1. WLuN₃ (#161): HSE06, on the structure from r²SCAN+rVV10 high-frequency dielectric constant (HSE06) 9.67
2. spinel Sc₂ZnS₄: HSE06, on the structure from r²SCAN high-frequency dielectric constant (HSE06) 6.14
3. CuAgB₂S₄ (#82): HSE06, on the structure from HSEsol high-frequency dielectric constant (HSE06) 6.77
4. Li₅NCl₂ (#166): HSE06, on the structure from r²SCAN high-frequency dielectric constant (HSE06) 3.31
5. YTlCs₂I₆ (#225): HSE06, on the structure from HSEsol high-frequency dielectric constant (HSE06) 3.59